crystal, symmetry, method, average volume per atom [Å³/atom]
MgScAlS4, No. 74, r2SCAN, 20.0